formula, space group, system, theory, result
Pt-Hg-Cu compound Pt4HgCu5, "P4/mmm, no. 123", -, MN12-SX, density of states within about 0.2 eV of the Fermi level 0.334 states/eV per atom
Mg5Pd3, Cmmm, -, MACE-MPA-0 (machine-learned potential), volume 17.4 Å³ per atom
tin platinum sulfide SnPt3S8, "C2/m, no. 12", "biaxial ε∥ = -1.2%, (100) plane", r2SCAN+rVV10, electron effective mass 0.44 electron masses
PbNiC2O6, "R-3m, no. 166", P = 5 GPa, r²SCAN, volume 10.9 Å³ per atom
strontium zinc oxide SrZnO2, "R-3m, no. 166", -, GGA-PBEsol, static dielectric constant 6.9
silver gold indium antimonide Ag7AuIn2Sb, "Cm, no. 8", -, MACE-MPA-0 (machine-learned potential), bulk modulus 72 GPa
BaMgIn3, I-4m2, +1.5% uniaxial strain along [100], BEEF-vdW, "density of states within about 0.2 eV of the Fermi level 0.355 states/eV per atom; energy relative to the unstrained cell 1.047 meV/atom; uniaxial stress, positive in tension 0.685 GPa"
Rb4SnPb3Br12, I4/m, -, GGA-PBEsol, volume 37.6 Å³ per atom